Computed values

Mo-on-Mo(321) thermal ALD (precursor: Mo(N(CH3)2)4, reactant: N2H4), doses: 10 Pa for 2 s then 100 Pa for 10 s, with 5 s purges
functional: a mean-field microkinetic model on optB88-vdW//rev-vdW-DF2 (worse than guessing on published processes)
remark: this model missed its lab check; every site acts as a step edge in the model; the model has no sink for the precursor's carbon, so any that stays limits growth; saturation is unsure, as dense layers rebuild the surface; no growth of Mo, with solid C favoured; that may be false, as this functional puts deposition too far uphill
net areal density of Mo atoms added per cycle at 100 °C: 0.00 atoms/nm²
net areal density of Mo atoms added per cycle at 200 °C: 0.00 atoms/nm²
net areal density of Mo atoms added per cycle at 300 °C: 0.091 atoms/nm²
net areal density of Mo atoms added per cycle at 400 °C: 0.14 atoms/nm²

thermal ALD of Mo3Si on Si-terminated Mo3Si(110) from Mo(PF3)6, then SiH4, then H2, doses: 10 Pa for 2 s then 100 Pa for 10 s then 100 Pa for 10 s, with 5 s purges
functional: a mean-field microkinetic model on optB88-vdW//rev-vdW-DF2 (worse than guessing on published processes)
remark: this model missed its lab check; no growth of Mo3Si; that may be false, as this functional puts deposition too far uphill
net areal density of Mo atoms added per cycle at 100 °C: 0.00 atoms/nm²
net areal density of Si atoms added per cycle at 100 °C: 0.00 atoms/nm²
net areal density of Mo atoms added per cycle at 200 °C: 0.00 atoms/nm²
net areal density of Si atoms added per cycle at 200 °C: 0.00 atoms/nm²
net areal density of Mo atoms added per cycle at 300 °C: 0.00 atoms/nm²
net areal density of Si atoms added per cycle at 300 °C: 0.00 atoms/nm²